DFT results

orthorhombic MgSiN<sub>2</sub>; TPSSh; calculated widest gap near the Fermi level 5.017 eV; calculated gap between filled and empty levels 5.017 eV; vs lab value: band gap 5.6 eV (X-ray emission and absorption)
wurtzite-stannite Ag<sub>2</sub>HgSnSe<sub>4</sub>; hybrid DFT (HSE06); calculated widest gap near the Fermi level 0.440 eV; calculated gap between filled and empty levels 0.440 eV
Ca<sub>3</sub>NSb (No. 194), arsenic on the antimony site, 1 of 6 replaced; DFT (LDA); calculated widest gap near the Fermi level 0.613 eV; calculated gap between filled and empty levels 0.613 eV
Ra<sub>2</sub>ScSbO<sub>6</sub> (No. 225), hafnium on the scandium site, 1 of 4 replaced; r²SCAN+rVV10; calculated widest gap near the Fermi level 3.448 eV; calculated gap between filled and empty levels 0.000 eV